Computed values

## CC(C)CHCHCC(ads) → CCHCHC(C)C(ads) + C(ads) on Ru(10-15)
harmonic transition-state theory on rev-vdW-DF2 results
remark: this method missed its lab check on barriers
log10 of the forward rate constant in s⁻¹ (200 °C): -5.3
log10 of the forward rate constant in s⁻¹ (300 °C): -2.1
log10 of the forward rate constant in s⁻¹ (400 °C): 0.2
log10 of the backward rate constant in s⁻¹ (300 °C, per site at unit coverages): -0.1

## the reaction MoHO2I* + H* → MoO2I* + H2* on Mo(110)
harmonic transition-state theory on optB88-vdW//rev-vdW-DF2 results
remark: the same calculation in rev-vdW-DF2 missed its lab check on barriers; only an estimate, as no saddle converged
log10 of the forward rate constant in s⁻¹ (200 °C, per site at unit coverages): 1.2
log10 of the forward rate constant in s⁻¹ (300 °C, per site at unit coverages): 3.6
log10 of the forward rate constant in s⁻¹ (400 °C, per site at unit coverages): 5.3

## the reaction AlH2(dmap)* → AlH(dmap)* + H* on Al/Ni-terminated NiAl(110), dmap: 1-dimethylamino-2-propoxide
harmonic transition-state theory on optB88-vdW//rev-vdW-DF2 results
remark: the same calculation in rev-vdW-DF2 missed its lab check on barriers
log10 of the forward rate constant in s⁻¹ (200 °C): 10.8
log10 of the forward rate constant in s⁻¹ (300 °C): 11.1
log10 of the forward rate constant in s⁻¹ (400 °C): 11.3
log10 of the backward rate constant in s⁻¹ (300 °C, per site at unit coverages): 9.4
log10 of the reaction probability per collision from the gas (300 °C): 0.0

## loss of one H atom from adsorbed HCHO to the Ir(211) surface, leaving HCO* and H*
harmonic transition-state theory on RPBE//rev-vdW-DF2 results
log10 of the forward rate constant in s⁻¹ (200 °C): 11.8
log10 of the forward rate constant in s⁻¹ (300 °C): 12.0
log10 of the forward rate constant in s⁻¹ (400 °C): 12.2
log10 of the backward rate constant in s⁻¹ (300 °C, per site at unit coverages): 5.3
log10 of the reaction probability per collision from the gas (300 °C): 0.0

## the reaction Al(CH3)2* + RhCl(CO)2* → Al(CH3)2Cl* + Rh(CO)2* on Rh(211)
harmonic transition-state theory on r²SCAN+rVV10//rev-vdW-DF2 results
remark: the same calculation in rev-vdW-DF2 missed its lab check on barriers; the barrier may be far too high, as the path may not begin at the reactant's lowest pose; only an estimate, as no saddle converged; the slab's lower magnetic state isn't used; further bonds break past the saddle
log10 of the forward rate constant in s⁻¹ (200 °C, per site at unit coverages): -3.5
log10 of the forward rate constant in s⁻¹ (300 °C, per site at unit coverages): -0.5
log10 of the forward rate constant in s⁻¹ (400 °C, per site at unit coverages): 1.6
log10 of the backward rate constant in s⁻¹ (300 °C, per site at unit coverages): 0.0

## reaction Ta(N(CH3)2)* + H* → Ta* + HN(CH3)2* on Al-terminated Al3Ta(110)
harmonic transition-state theory on optB88-vdW//rev-vdW-DF2 results
remark: the same calculation in rev-vdW-DF2 missed its lab check on barriers; the saddle is only one stage's, and another may be higher; DFT didn't follow the whole path
log10 of the forward rate constant in s⁻¹ (200 °C, per site at unit coverages): -0.6
log10 of the forward rate constant in s⁻¹ (300 °C, per site at unit coverages): 1.6
log10 of the forward rate constant in s⁻¹ (400 °C, per site at unit coverages): 3.2
log10 of the backward rate constant in s⁻¹ (300 °C, per site at unit coverages): 7.7

## ScI3 + H → ScI2 + HI reaction with all species adsorbed on Al/Sc-terminated Al3Sc(111)
harmonic transition-state theory on RPBE//rev-vdW-DF2 results
remark: no saddle, and the path may rise further
log10 of the forward rate constant in s⁻¹ (200 °C, per site at unit coverages): -10.2
log10 of the forward rate constant in s⁻¹ (300 °C, per site at unit coverages): -5.9
log10 of the forward rate constant in s⁻¹ (400 °C, per site at unit coverages): -2.8

## dissociation of adsorbed SiHCl into SiCl* and H* on Si-terminated CoSi2(111)
harmonic transition-state theory on r²SCAN+rVV10//rev-vdW-DF2 results
remark: the same calculation in rev-vdW-DF2 missed its lab check on barriers
log10 of the forward rate constant in s⁻¹ (200 °C): 4.3
log10 of the forward rate constant in s⁻¹ (300 °C): 5.9
log10 of the forward rate constant in s⁻¹ (400 °C): 7.0
log10 of the backward rate constant in s⁻¹ (300 °C, per site at unit coverages): 2.7

## dissociation of adsorbed AlHCl2 into AlHCl* and Cl* on Al-terminated Al3Ti(110)
harmonic transition-state theory on optB88-vdW//rev-vdW-DF2 results
remark: the same calculation in rev-vdW-DF2 missed its lab check on barriers
log10 of the forward rate constant in s⁻¹ (200 °C): 9.4
log10 of the forward rate constant in s⁻¹ (300 °C): 10.0
log10 of the forward rate constant in s⁻¹ (400 °C): 10.5
log10 of the backward rate constant in s⁻¹ (300 °C, per site at unit coverages): 12.2
log10 of the reaction probability per collision from the gas (300 °C): 0.0

## reaction Co(iPr-amd)* → Co(CH3CH(CH3)NC(CH3)NC(CH3)CH3)* + H* on Co/Si-terminated CoSi(100), iPr-amd: N,N'-diisopropylacetamidinate
harmonic transition-state theory on RPBE//rev-vdW-DF2 results
remark: the barrier may be too low, as DFT didn't follow the whole path
log10 of the forward rate constant in s⁻¹ (200 °C): 1.1
log10 of the forward rate constant in s⁻¹ (300 °C): 3.3
log10 of the forward rate constant in s⁻¹ (400 °C): 4.8
log10 of the backward rate constant in s⁻¹ (300 °C, per site at unit coverages): 3.3

## breakup of surface-bound CH2C(O)CHC(CH2)O into an adsorbed CH2CCHC(CH2)O fragment and one oxygen adatom on the scandium/silicon-terminated (010) face of ScSi (c the shortest axis, b the longest)
harmonic transition-state theory on optB88-vdW//rev-vdW-DF2 results
remark: the same calculation in rev-vdW-DF2 missed its lab check on barriers
log10 of the forward rate constant in s⁻¹ (200 °C): -3.3
log10 of the forward rate constant in s⁻¹ (300 °C): -0.5
log10 of the forward rate constant in s⁻¹ (400 °C): 1.5

## dissociation of adsorbed SiClF2 into SiF2* and Cl* on Si-terminated NiSi2(111)
harmonic transition-state theory on r²SCAN+rVV10//rev-vdW-DF2 results
remark: the same calculation in rev-vdW-DF2 missed its lab check on barriers
log10 of the forward rate constant in s⁻¹ (200 °C): 2.8
log10 of the forward rate constant in s⁻¹ (300 °C): 4.5
log10 of the forward rate constant in s⁻¹ (400 °C): 5.6
log10 of the backward rate constant in s⁻¹ (300 °C, per site at unit coverages): 6.6